Compound & Symmetry & Method & Result & measured \\
\hline
Be₁₅CP₃₂Sn₁₆ & P4̄ & r²SCAN & density 4.00 g cm⁻³; formation energy ΔEcp relative to the most competing phases 71 meV per atom; cohesive energy Ec 3.72 eV atom⁻¹; Fermi-level density of states 0.09 per eV per atom & - \\
SSe₃Ti₃ & Cm & r2SCAN+rVV10 & density 5.16 g cm⁻³; formation energy ΔEcp relative to the most competing phases 49 meV per atom; cohesive energy Ec 5.13 eV atom⁻¹; Fermi-level density of states 0.44 per eV per atom & - \\
Fe₂Mo Laves phase & - & r²SCAN & density 8.81 g cm⁻³; formation energy ΔEcp relative to the most competing phases 141 meV per atom; cohesive energy Ec 4.85 eV atom⁻¹; Fermi-level density of states 0.70 per eV per atom & - \\
Al₂Ga₄O₉ & P3̄c1 & r²SCAN & density 5.70 g cm⁻³; formation energy ΔEcp relative to the most competing phases 20 meV per atom; cohesive energy Ec 5.41 eV atom⁻¹ & - \\
Mn₃Nd₄NiO₁₂ & P1̄ & r2SCAN+U & density 7.04 g cm⁻³; formation energy ΔEcp relative to the most competing phases 3 meV per atom & - \\
AlPdSc₂ & Fm3̄m & r²SCAN & density 4.92 g cm⁻³; formation energy ΔEcp relative to the most competing phases 68 meV per atom; cohesive energy Ec 4.58 eV atom⁻¹; Fermi-level density of states 0.57 per eV per atom & - \\
Li₉O₁₆Si₂V₅ & P1̄ & r2SCAN+U & density 3.84 g cm⁻³; formation energy ΔEcp relative to the most competing phases 46 meV per atom & - \\
InNi₂Y₂ & Cmmm & r2SCAN+rVV10 & density 6.78 g cm⁻³; formation energy ΔEcp relative to the most competing phases -30 meV per atom; cohesive energy Ec 4.76 eV atom⁻¹; Fermi-level density of states 0.52 per eV per atom & - \\
Heusler Pd₂SnTb & - & r²SCAN & density 10.55 g cm⁻³; formation energy ΔEcp relative to the most competing phases 23 meV per atom; Fermi-level density of states 0.48 per eV per atom & - \\
SrRuF6 & P-1 & r²SCAN & density 4.89 g cm⁻³; formation energy ΔEcp relative to the most competing phases -62 meV per atom; cohesive energy Ec 4.54 eV atom⁻¹ & - \\
potassium calcium triiodide (KCaI₃) & Cmcm & r²SCAN & density 3.75 g cm⁻³; formation energy ΔEcp relative to the most competing phases -1 meV per atom; cohesive energy Ec 3.14 eV atom⁻¹ & density 3.81 g/cm³ \\
1T-tantalum disulphide & - & optB86b-vdW & density 7.07 g cm⁻³; formation energy ΔEcp relative to the most competing phases 20 meV per atom; Fermi-level density of states 0.50 per eV per atom & density 7.1 g/cm³ (1s, pycnometry) \\
ε-Hf₃N₂ & - & PBEsol & density 13.75 g cm⁻³; formation energy ΔEcp relative to the most competing phases -7 meV per atom; Fermi-level density of states 0.29 per eV per atom & - \\
Ba₂₄O₄₈SW₇ & Fm3̄m & HSE06 & density 6.61 g cm⁻³; formation energy ΔEcp relative to the most competing phases 135 meV per atom & - \\
WRh2 & Pnma & r²SCAN & density 15.10 g cm⁻³; formation energy ΔEcp relative to the most competing phases -16 meV per atom; cohesive energy Ec 6.55 eV atom⁻¹; Fermi-level density of states 0.49 per eV per atom & - \\
lanthanum tantalum oxynitride (LaTaON₂) & Fmmm & r²SCAN & density 9.20 g cm⁻³; formation energy ΔEcp relative to the most competing phases 50 meV per atom; cohesive energy Ec 7.06 eV atom⁻¹ & - \\
GeOSc & P4/nmm & r²SCAN & density 4.73 g cm⁻³; formation energy ΔEcp relative to the most competing phases 88 meV per atom; cohesive energy Ec 5.84 eV atom⁻¹; Fermi-level density of states 0.18 per eV per atom & - \\
C₂GaMn₆Sn & P4/mmm & r²SCAN & density 6.74 g cm⁻³; formation energy ΔEcp relative to the most competing phases -6 meV per atom; cohesive energy Ec 4.20 eV atom⁻¹; Fermi-level density of states 0.43 per eV per atom & - \\
OsSi₂₄Ta₁₁ & C2 & r²SCAN & density 9.24 g cm⁻³; formation energy ΔEcp relative to the most competing phases 34 meV per atom; cohesive energy Ec 6.20 eV atom⁻¹; Fermi-level density of states 0.22 per eV per atom & - \\
Sn₃Ti₂ & Cmce & r²SCAN & density 7.15 g cm⁻³; formation energy ΔEcp relative to the most competing phases -12 meV per atom; cohesive energy Ec 4.10 eV atom⁻¹; Fermi-level density of states 0.40 per eV per atom & - \\
AuHg₇In₃₂Se₂₄ & P1 & r2SCAN+rVV10 & density 6.61 g cm⁻³; formation energy ΔEcp relative to the most competing phases 106 meV per atom; cohesive energy Ec 2.88 eV atom⁻¹; Fermi-level density of states 0.12 per eV per atom & - \\
Au₂Se₄SiSr & I222 & r2SCAN+rVV10 & density 6.60 g cm⁻³; formation energy ΔEcp relative to the most competing phases 45 meV per atom; cohesive energy Ec 3.91 eV atom⁻¹ & - \\
In₃IrNi₅Pb₃ & Pmm2 & r²SCAN & density 10.98 g cm⁻³; formation energy ΔEcp relative to the most competing phases 58 meV per atom; cohesive energy Ec 3.88 eV atom⁻¹; Fermi-level density of states 0.53 per eV per atom & - \\
BaIn₂Ir & Cmcm & r²SCAN & density 8.82 g cm⁻³; formation energy ΔEcp relative to the most competing phases -5 meV per atom; cohesive energy Ec 3.99 eV atom⁻¹; Fermi-level density of states 0.48 per eV per atom & - \\